ωB97M-V//r2SCAN+rVV10 predicts that the reaction Al(CH3)* + F* + Al(CH3)3(g) → Al(CH3)2* + AlF(CH3)2(g) at a top Al atom (originally bonded to 3 F and 3 O) on fluorinated α-Al2O3(0001), with 10.2 F per nm² (in a rebuilt form of the surface, 1.37 nm² cell) (remark: not checked against measurements; a state may be metastable; the starting site has a lower form; the surface has many rebuilt forms, and lower ones may exist) has a reaction energy of the ligand's uptake of 0.98 eV.
HSE06-D3(BJ)//r2SCAN+rVV10 gives the reaction Al* + F* + HBr(g) → AlBr* + HF(g) at a top Al atom (originally bonded to 4 F and 2 O) on amorphous AlOF (in a rebuilt form of the surface, 1.39 nm² cell) (remark: not checked against measurements; one site of one small amorphous model) a reaction energy of the ligand's uptake of 0.04 eV.
rev-vdW-DF2//r2SCAN+rVV10 predicts that the reaction Hf(CF3COO)* + CF3COOH(g) → Hf(CF3COO)2* + H* (on O) at a top Hf atom (originally bonded to 5 O) on clean amorphous HfO₂ surface (1.19 nm² slab cell) (remark: not checked against measurements; a state may be metastable; one patch of a glass that a learned potential made) has a reaction energy of the ligand's uptake of -1.90 eV.
ωB97M-V//r2SCAN+rVV10 predicts that the reaction GaCl* + F* + SiCl4(g) → GaCl2* + SiFCl3(g) at a top Ga atom (originally bonded to 6 F) on six-coordinated surface site of GaF₃(011̄2) (2.01 nm² slab cell) (remark: not checked against measurements; a state may be metastable) has a reaction energy of the ligand's uptake of -0.33 eV.
ωB97M-V//r2SCAN+rVV10 gives the reaction Ca(acac)* + Hacac(g) → Ca(acac)2* + H* (on O) at a top Ca atom (originally bonded to 5 O) on pristine CaO(100) surface (1.37 nm² slab cell) (remark: not checked against measurements) a reaction energy of the ligand's uptake of -2.23 eV.
ωB97M-V//r2SCAN+rVV10 gives the reaction ScCl2* + F* + SiCl4(g) → ScCl3* + SiFCl3(g) at a top Sc atom (originally bonded to 6 F) on six-coordinated surface site of ScF₃(100) (1.62 nm² slab cell) (remark: not checked against measurements; a state may be metastable) a reaction energy of the ligand's uptake of 0.12 eV.
ωB97M-V//r2SCAN+rVV10 gives the reaction YCl* + F* + SiCl4(g) → YCl2* + SiFCl3(g) at a top Y atom (originally bonded to 8 F) on (010) YF₃ surface (1.66 nm² slab cell) (remark: not checked against measurements) a reaction energy of the ligand's uptake of -0.45 eV.
HSE06-D3(BJ)//r2SCAN+rVV10 gives the reaction GaH* + F* + SiH4(g) → GaH2* + SiH3F(g) at a top Ga atom (originally bonded to 3 F and 2 O) on fluorinated β-Ga2O3(010), with 11.6 F per nm² (1.37 nm² cell) (remark: not checked against measurements; a state may be metastable; the surface is metastable, as it has a lower form) a reaction energy of the ligand's uptake of 0.34 eV.
rev-vdW-DF2//r2SCAN+rVV10 gives the reaction In* + F* + SiBr4(g) → InBr* + SiFBr3(g) at a top In atom (originally bonded to 6 F) on (011̄2) InF₃ surface (1.17 nm² slab cell) (remark: not checked against measurements) a reaction energy of the ligand's uptake of -1.02 eV.
rev-vdW-DF2//r2SCAN+rVV10 predicts that the reaction CoCl2* + TMEDA(g) → CoCl2(TMEDA)* (TMEDA = tetramethylethylenediamine) at the added Co atom (originally bonded to 3 Co) on Co(0001) with an adatom (1.31 nm² cell) (remark: not checked against measurements; a ligand lies nearer to the terrace than to the adatom; a state may be metastable) has a reaction energy of the ligand's uptake of -1.97 eV.
r2SCAN+rVV10 gives the reaction Sn(SCH3)2* + F* + CH3SH(g) → Sn(SCH3)3* + HF(g) at a top Sn atom (originally bonded to 6 F) on (001) SnF₄ surface (1.65 nm² slab cell) (remark: not checked against measurements; a state may be metastable) a reaction energy of the ligand's uptake of 0.30 eV.
HSE06-D3(BJ)//r2SCAN+rVV10 gives the reaction Ca(hfac)* + F* + Hhfac(g) → Ca(hfac)2* + HF(g) at a top Ca atom (originally bonded to 7 F) on (111) CaF₂ surface (1.52 nm² slab cell) (remark: not checked against measurements) a reaction energy of the ligand's uptake of -0.06 eV.
r2SCAN+rVV10 predicts that the reaction Zr(NH3)* + NH3(g) → Zr(NH3)2* at a top Zr atom (originally bonded to 6 F) on β-ZrF4(100) (1.54 nm² cell) (remark: not checked against measurements) has a reaction energy of the ligand's uptake of -1.19 eV.
r2SCAN+rVV10 gives the reaction Zn* + F* + SiCl4(g) → ZnCl* + SiFCl3(g) at the added Zn atom (originally bonded to 5 F) on ZnF2(110) with one added ZnF2 unit (1.65 nm² cell) (remark: not checked against measurements) a reaction energy of the ligand's uptake of -0.95 eV.
ωB97M-V//r2SCAN+rVV10 gives the reaction La(OCH3)2* + CH3OH(g) → La(OCH3)3* + H* (on O) at a top La atom (originally bonded to 6 O) on bare h-La₂O₃(0001) slab (1.20 nm² slab cell) (remark: not checked against measurements) a reaction energy of the ligand's uptake of -1.53 eV.
HSE06-D3(BJ)//r2SCAN+rVV10 predicts that the reaction Al(NH3)* + NH3(g) → Al(NH3)2* at the added Al atom (originally bonded to 5 F) on α-AlF₃(011̄2) carrying one AlF₃ adspecies (1.92 nm² slab cell) (remark: not checked against measurements; a state may be metastable) has a reaction energy of the ligand's uptake of -1.75 eV.
ωB97M-V//r2SCAN+rVV10 gives the reaction Zr* + CO(g) → Zr(CO)* at a top Zr atom (originally bonded to 6 F) on (1̄11) face of β-ZrF₄ (1.80 nm² slab cell) (remark: not checked against measurements) a reaction energy of the ligand's uptake of -0.21 eV.
r2SCAN+rVV10 gives the reaction Co* + Hacac(g) → Co(acac)* + H* (on O) at a top Co atom (originally bonded to 5 O) on bare CoO(100) (1.42 nm² cell) (remark: not checked against measurements) a reaction energy of the ligand's uptake of -1.53 eV.
HSE06-D3(BJ)//r2SCAN+rVV10 gives the reaction Y(acac)2* + Hacac(g) → Y(acac)3* + H* (on O) at a top Y atom (originally bonded to 5 O) on clean (111) surface of bixbyite Y₂O₃ (1.94 nm² slab cell) (remark: not checked against measurements; a state may be metastable) a reaction energy of the ligand's uptake of -2.00 eV.
r2SCAN+rVV10 predicts that the reaction Ti* + F* + CH4(g) → Ti(CH3)* + HF(g) at a top Ti atom (originally bonded to 4 O and 2 F) on fluorinated anatase TiO₂(101), with 10.3 F per nm² (1.16 nm² slab cell) (remark: not checked against measurements; a state may be metastable) has a reaction energy of the ligand's uptake of 2.01 eV.
RPBE//r2SCAN+rVV10 predicts that the reaction Hf* + F* + SiCl4(g) → HfCl* + SiFCl3(g) at a top Hf atom (originally bonded to 6 F) on amorphous HfF4 (1.39 nm² cell) (remark: not checked against measurements; one site of one small amorphous model) has a reaction energy of the ligand's uptake of -0.13 eV.
RPBE//r2SCAN+rVV10 predicts that the reaction La* + F* + H2(g) → LaH* + HF(g) at a top La atom (originally bonded to 9 F) on (0001) LaF₃ surface (1.33 nm² slab cell) (remark: not checked against measurements) has a reaction energy of the ligand's uptake of 1.81 eV.
ωB97M-V//r2SCAN+rVV10 predicts that the reaction Ga(hfac)* + Cl* + Hhfac(g) → Ga(hfac)2* + HCl(g) at a top Ga atom (originally bonded to 3 N and 2 Cl) on GaN(0001), with three Cl for every four top Ga atoms (1.05 nm² slab cell) (remark: not checked against measurements; a state may be metastable; crowded by its periodic images; the polar slab has an unscreened field) has a reaction energy of the ligand's uptake of 3.17 eV.
rev-vdW-DF2//r2SCAN+rVV10 predicts that the reaction CuI* + PMe3(g) → CuI(PMe3)* at the added Cu atom (originally bonded to 3 Cu) on Cu(111) with an adatom (1.37 nm² slab cell) (remark: not checked against measurements) has a reaction energy of the ligand's uptake of -1.73 eV.